With rev-vdW-DF2, we obtain for the band of the Si-O stretch of OH bonded to Hf and Si (one mode per cell) at the reacting site after the step O-HfCl3* + MeOH → O-HfCl2(OMe)* + HCl (earlier: HfCl4 binds at O-H and loses Cl as HCl) on hydroxylated (101) face of α-cristobalite SiO2 with 4.9 OH nm⁻² present as single silanols (1.6 nm² cell) (remark: such values missed their lab check in r2SCAN+rVV10; the product may have lower forms) a harmonic frequency ω of 810 1/cm.